DFT results

compound & space group & case & functional & remark & result \\
\hline
trigonal RbMgAsI6 & No. 149 & point defect H_i, optimal growth conditions for forming the defect & r²SCAN+rVV10 with HSE06 band edges & - & defect formation energy E^f for a mid-gap Fermi level 1.16 eV \\
fluorite CaF2 & - & point defect Sc_Ca & r²SCAN with HSE06 band edges & - & zero-phonon line (ZPL) for hole capture at q = 0 7.59 eV; E_rel (h⁺ capture at q = 0) 1.59 eV; average vibrational quantum for hole capture by a center of charge 0 49 meV; lower-bound estimate of the Huang–Rhys parameter S for hole trapping in charge state 0 32.1; classical hole capture barrier (q = 0) 5.67 eV; peak emission energy Eem for hole capture at charge 0 (if radiative) 6.00 eV \\
hexagonal Y2Co12P7 & No. 174 & - & r²SCAN & - & ΔEf -0.73 eV atom⁻¹ \\
wolframite-type NiMoO4 & P2/c & (111) surface, ending in O over O and O & r²SCAN+U & - & shift of the outer O atoms toward the vacuum, relative to the slab midplane -0.48 angstrom \\
monoclinic Cu6Zn3Sn3Se4S8 & No. 8 & point defect N_S, 2a position with (x, y, z) = (0.03, 0, 0.08) & r²SCAN with HSE06 band edges & - & acceptor ionization energy (0/-1) 0.05 eV; (0/-1) thermodynamic transition level below the conduction band edge 0.88 eV \\
Ba2Zr7O16 & R-3 & Zr vacancy, site 18f at 0.0 0.37 0.88 & r²SCAN with HSE06 band edges & - & acceptor ionization energy (0/-1) 1.89 eV; (0/-1) thermodynamic transition level below the conduction band edge 3.53 eV \\
zinc-blende SiGe & - & Ga_Si-Sb_Si, modeled as an ordered alloy & HSE & - & binding energy of the complex (positive if bound) for Ga_Si^{-1} + Sb_Si^{+1} -> (Ga_Si–Sb_Si)^{0} 0.29 eV \\
monoclinic SrV2O6 & No. 12 & point defect Li_Sr & HSE & further charges may be stable; The perfect crystal gains by a distortion that a defect or a carrier set off in another calculation, so it is probably unstable at 0 K, and these numbers are for the undistorted form & (+2/-1) thermodynamic transition level above the valence band edge 1.45 eV; (+2/-1) thermodynamic transition level below the conduction band edge 2.55 eV \\
β-Ga2O3 & C2/m & self-trapped electron & r²SCAN & no self-trapped carrier was found & E_trap 0.00 eV \\
monoclinic Zn2Sn2AsP3 & No. 5 & (2 0 -1) face, terminated by half a plane of As over Sn, from the bulk band edges & HSE & - & ionization potential (IP) 5.04 eV \\
tetragonal Na2CaUF8 & No. 119 & point defect V_Na^{0}, Wyckoff position 2a at (0, 0, 0), Na-rich limit & r²SCAN+U & - & variation of the total magnetic moment -1 Bohr magnetons \\
orthorhombic Sr2YAlTe5 & No. 36 & point defect La_Sr, under growth conditions most conducive to the defect, on the 4a site at (0, 0.12, 0) & r²SCAN+rVV10 with HSE06 band edges & further charges may be stable & formation energy E_f of the defect with charge +1 for a Fermi level at the top of the valence band -1.11 eV; formation energy E_f of the defect with charge 0 for a Fermi level at the top of the valence band 0.63 eV \\
rhombohedral BiAlO3 & - & point defect Si_Al, optimal growth conditions for forming the defect & r²SCAN with HSE06 band edges & - & defect formation energy E^f for a mid-gap Fermi level 1.44 eV \\
triclinic CuScW2O8 & No. 2 & (1 -1 1) face, terminated by O over O and O & r²SCAN & - & shift of the outer O atoms toward the vacuum, relative to the slab midplane 0.29 angstrom \\
L21 ScAg2In & - & (1 1 0) face, terminated by ScAg2In over ScAg2In & r²SCAN & - & direction-averaged surface stress (tensile positive) 1.7 N/m \\
α-quartz SiO2 & No. 154 & F_O-F_i & HSE & the host may rearrange around F_O(0); F_i can rearrange into a lower defect & binding energy of the complex (positive if bound) for neutral pair from neutral constituents 6.58 eV \\